DFT results

We ran DFT-HSE06 on C on O's site next to Y on Hf's site in HfO2 (space group Pca21) (in its lowest form at each charge) (remark: not checked against measurements) and found that its relaxation volume for q = +1, EF at the VBM is 10.8 Å3, its relaxation volume in charge state +1 with the Fermi level at the conduction band minimum is 12.2 Å3, its ∂E^f/∂ε_biax, (001) plane, tensile ε > 0, q = +1, EF = VBM is -251 meV/% and its strain derivative of the defect formation energy under uniaxial tension along [100], charge state +1, Fermi level at the VBM is -17 meV/%.
We ran DFT-r2SCAN on interstitial argon (Arᵢ) diffusion in platinum (space group Fm3̄m, cubic) (equilibrium configuration Ar replacing Pt (host Pt ejected), highest transition state for diffusion in 3D, 4-fold Pt coordination) (remark: run without spin, though r2SCAN would give the crystal moments; rough, from a coarse k-mesh) and found that its defect relaxation volume is 31.5 Å3.
We ran DFT-HSE06 on a defect pair of a cadmium dopant on a gallium site and a manganese dopant on a gallium site in wurtzite gallium mononitride (ground-state structure at each charge state q) (remark: not checked against measurements) and found that its defect relaxation volume for q = 0 is 7.5 Å3, its dE_f/dε for biaxial strain in the (001) plane, tension positive, q = 0 is -181 meV/%, its lowest slope of formation energy vs. tensile strain among defect orientations, uniaxial stress along [100], charge 0 is -98 meV/% and its highest slope of formation energy vs. tensile strain among defect orientations, uniaxial stress along [100], charge 0 is -43 meV/%.
When Zr on Ga's site next to interstitial O in β-Ga2O3 (space group C2/m) (in its lowest form at each charge) is calculated with DFT-r2SCAN (remark: not checked against measurements), the relaxation volume for q = +1, EF at the VBM is 15.1 Å3, the relaxation volume in charge state +1 with the Fermi level at the conduction band minimum is 22.3 Å3, the ∂E^f/∂ε_biax, (001) plane, tensile ε > 0, q = +1, EF = VBM is -217 meV/% and the strain derivative of the defect formation energy under uniaxial tension along [100], charge state +1, Fermi level at the VBM is -24 meV/%.
When a defect pair of a hafnium dopant on a lanthanum site and an oxygen self-interstitial in hexagonal lanthanum sesquioxide (ground-state structure at each charge state q) is calculated with DFT-r2SCAN (remark: not checked against measurements), the relaxation volume for q = +1, EF at the VBM is 3.2 Å3, the relaxation volume in charge state +1 with the Fermi level at the conduction band minimum is 3.5 Å3, the ∂E^f/∂ε_biax, (001) plane, tensile ε > 0, q = +1, EF = VBM is 81 meV/%, the lowest slope of formation energy vs. tensile strain among defect orientations, uniaxial stress along [100], charge +1, Fermi level at the valence band maximum is -30 meV/% and the max ∂E_form/∂ε for [100] uniaxial stress, tension positive, maximum taken over orientations, charge state q = +1, εF = VBM is 76 meV/%.
When a defect pair of a selenium dopant on an arsenic site and the hydrogen interstitial in ZB gallium monoarsenide (ground-state structure at each charge state q) is calculated with DFT-HSE06, the defect relaxation volume for q = 0 is 7.2 Å3, the dE_f/dε for biaxial strain in the (001) plane, tension positive, q = 0 is -37 meV/%, the lowest slope of formation energy vs. tensile strain among defect orientations, uniaxial stress along [110], charge 0 is -25 meV/% and the highest slope of formation energy vs. tensile strain among defect orientations, uniaxial stress along [110], charge 0 is -11 meV/%.
When an iridium dopant on a germanium site in rutile germanium(IV) oxide (ground-state structure at each charge state q) is calculated with DFT-r2SCAN (remark: not checked against measurements), the defect relaxation volume for q = 0 is 4.8 Å3.
When C on Si's site next to Ga on Si's site in 4H-SiC (space group P63mc) (in its lowest form at each charge) is calculated with DFT-HSE06 (remark: not checked against measurements), the relaxation volume for q = -1, EF at the VBM is -5.6 Å3, the relaxation volume in charge state -1 with the Fermi level at the conduction band minimum is -6.0 Å3, the ∂E^f/∂ε_biax, (001) plane, tensile ε > 0, q = -1, EF = VBM is 189 meV/%, the lowest slope of formation energy vs. tensile strain among defect orientations, uniaxial stress along [100], charge -1, Fermi level at the valence band maximum is 72 meV/% and the max ∂E_form/∂ε for [100] uniaxial stress, tension positive, maximum taken over orientations, charge state q = -1, εF = VBM is 76 meV/%.